Within r2SCAN+rVV10 with independent particles and r2SCAN+rVV10's gap, where absorption reaches 1 per μm, Rb2NaAs [P63/mmc] is found to have an E(α = 1 μm⁻¹) of 0.77 eV.
Within an independent-particle absorption spectrum (r2SCAN, shifted to HSE06's gap), KMgAs (potassium magnesium arsenide) [F-43m] is found to have an E(α = 1 μm⁻¹) of 1.39 eV, an ε∞ (IPA) of 7.81, a polarization-dependent absorption edge shift of 0.00 eV and a computed blueshift of the optical absorption onset from the electronic band gap of 0.04 eV.
CsTaF6 (cesium tantalum fluoride) [R-3] (gap: HSE06, wavelength: 589, thickness: 500) was studied in r2SCAN with independent particles and HSE06's gap, where absorption reaches 1 per μm (remark: by direct transitions alone, 0.06 eV above the indirect gap), where its E(α = 1 μm⁻¹) equals 8.74 eV.
Within r2SCAN+rVV10 with independent particles and r2SCAN+rVV10's gap, where absorption reaches 1 per μm, Li4SrAs2 (lithium strontium arsenide) [R-3m] (remark: by direct transitions alone, 1.02 eV above the indirect gap) is found to have an E(α = 1 μm⁻¹) of 2.27 eV.
Within r2SCAN with independent particles and HSE06's gap, where absorption reaches 1 per μm, InGaO3 II (remark: by direct transitions alone, 0.26 eV above the indirect gap) is found to have an E(α = 1 μm⁻¹) of 3.54 eV.
Within r2SCAN with independent particles and HSE06's gap, where absorption reaches 1 per μm, ordered Hg0.5Cd0.5TiO3 [Pmn21] (remark: 0.56 eV above the gap) is found to have an E(α = 1 μm⁻¹) of 3.67 eV.
Within r2SCAN with independent particles and HSE06's gap, where absorption reaches 1 per μm, 3R-CuInO2 (remark: by direct transitions alone, 1.39 eV above the indirect gap) is found to have an E(α = 1 μm⁻¹) of 3.08 eV.
Within r2SCAN with independent particles and HSE06's gap, where absorption reaches 1 per μm, MgBe2N2 [P-3m1] (remark: by direct transitions alone, 1.19 eV above the indirect gap) is found to have an E(α = 1 μm⁻¹) of 6.59 eV.
Within r2SCAN+rVV10 with independent particles and HSE06's gap, where absorption reaches 1 per μm, Cs2SCl5 [P4/mmm] (remark: 0.33 eV above the gap) is found to have an E(α = 1 μm⁻¹) of 1.98 eV.
Within r2SCAN with independent particles and HSE06's gap, where absorption reaches 1 per μm, TlAsSe2 [Cm] (gap: HSE06, wavelength: 589, thickness: 500) (remark: by direct transitions alone, 0.13 eV above the indirect gap) is found to have an E(α = 1 μm⁻¹) of 0.62 eV.
GeS [Imm2] was studied in an independent-particle absorption spectrum (r2SCAN+D4, shifted to HSE06's gap) (remark: by direct transitions alone, 1.18 eV above the indirect gap), where its E(α = 1 μm⁻¹) equals 2.45 eV.
Within r2SCAN+rVV10 with independent particles and HSE06's gap, where absorption reaches 1 per μm, InGaSe2 [R3m] is found to have an E(α = 1 μm⁻¹) of 1.43 eV.